Calculations on cubic VSrO$_3$ (u: 4.2, j: 0.48, bands: r2scan, kelvin: 600) with r2SCAN+DMFT on the frontier bands at 600 K with U = 4.2 eV and J = 0.48 eV, paramagnetic yield a paramagnetic gap from DMFT on the frontier bands of 0.0 eV and a screened local moment along a single axis in paramagnetic frontier-band DMFT of 0.3 μB.